Co5Pt (space group Amm2, no. 38) by DFT (r2SCAN) → calculated band-gap energy 0.00 eV
Sm2Te3 (space group Pnma) by r2SCAN+rVV10 (remark: 4f levels left out) → slope of E_g versus pressure -55.6 meV/GPa, calculated volumetric deformation potential of the energy gap 3.12 eV, calculated logarithmic volume derivative of the minimum direct bandgap 3.12 eV, bulk modulus of elasticity 56.2 GPa
TlMnSbCl6 (space group P312, no. 149) by r2SCAN+U+rVV10 → first-neighbor distance r(Mn–Cl) 2.55 angstrom, first-neighbor distance r(Sb–Cl) 2.66 angstrom, first-neighbor distance r(Tl–Cl) 3.15 angstrom
Fe(CO3)2 (space group P-3) by r2SCAN+U+rVV10 → mean atoms-in-molecules (AIM) charge on Fe 2.05 e, mean atoms-in-molecules (AIM) charge on C 2.43 e, mean atoms-in-molecules (AIM) charge on O -1.15 e
La2Co2Ge2N (space group C2/m) by DFT (r2SCAN) → total magnetic moment per atom 0.34 Bohr magnetons per atom
Sc6Si2PSe3 (space group C2/m, no. 12) by DFT (r2SCAN) → N(E_F) 0.21 per eV per atom
Sr2ScAlS5 (space group Cmc21, no. 36) by DFT (r2SCAN) → electron effective mass 0.69 m₀
CaMg2BiN (space group P4/mmm, no. 123) by DFT (r2SCAN) → N(E_F) 0.001 per eV per atom
Sr3Pt3Ga8 (space group Immm, no. 71) by DFT (r2SCAN) → bulk resistivity times mean free path along the axis where the product is largest 34.1 ×10⁻¹⁶ Ω m²
La2NiPuO8 (space group P-1, no. 2) by r2SCAN+U → unsigned on-site spin magnetic moment (Ni, w/ SOC) 0.89 μ_B, unsigned on-site spin magnetic moment (Pu, w/ SOC) 0.93 μ_B, net spin moment μ_S from a spin-orbit calculation 1.94 μB per formula unit
Rh2VGe (space group Cmcm) by DFT (r2SCAN) → first-neighbor distance r(Rh–Ge) 2.49 angstrom, first-neighbor distance r(Rh–V) 2.62 angstrom
CsCaSmCl6 (space group P-31c, no. 163) by hybrid DFT (HSE06) (remark: 4f levels left out) → calculated E_g^dir 6.83 eV
HfZrZn2Ga (space group Amm2) by DFT (r2SCAN) → heat of formation -0.40 eV/atom
BaIrAl (space group Pnma, no. 62) by DFT (r2SCAN) → interband part of Im ε(ω) at a photon energy of 3 eV 10, interband part of Im ε(ω) at a photon energy of 5 eV 4.4
C10H8CoN14 (space group C2/c, no. 15) by r2SCAN+rVV10 → m_h at 11° to [100] 29 m₀, hole effective mass along [010] 33 m₀
Cu2Au6Al (space group Fmmm, no. 69) by DFT (r2SCAN) → elastic modulus c44 43.8 GPa, elastic modulus c55 23.4 GPa, elastic modulus c66 36.7 GPa